Computed values

| formula | system | method | remark | result |
|---|---|---|---|---|
| CHC-covered Rh(211) | cell cross-section 1.07 nm^2 | rev-vdW-DF2 | - | adlayer formation energy per adsorbate at 0.9/nm², with gaseous CH4 and H2 as reference states 1.49 eV; adlayer formation energy per adsorbate at 2.8/nm², with gaseous CH4 and H2 as reference states 1.53 eV; adlayer formation energy per adsorbate at 3.7/nm², with gaseous CH4 and H2 as reference states 1.72 eV; adlayer formation energy per adsorbate at 4.7/nm², with gaseous CH4 and H2 as reference states 1.91 eV; adlayer formation energy per adsorbate at 5.6/nm², with gaseous CH4 and H2 as reference states 2.04 eV; adlayer formation energy per adsorbate at 6.6/nm², with gaseous CH4 and H2 as reference states 2.21 eV |
| adlayer of MoCp on Mo(110) | cell cross-section 1.12 nm^2 | RPBE//rev-vdW-DF2 | not checked against measurements | ΔEf per adsorbate at 0.9 nm^-2 vs. Mo(s), CH4(g), H2(g), mean 6.12 eV; ΔEf per adsorbate at 2.7 nm^-2 vs. Mo(s), CH4(g), H2(g), mean 6.05 eV; ΔEf per adsorbate at 3.6 nm^-2 vs. Mo(s), CH4(g), H2(g), mean 6.21 eV; ΔEf per adsorbate at 4.5 nm^-2 vs. Mo(s), CH4(g), H2(g), mean 6.71 eV |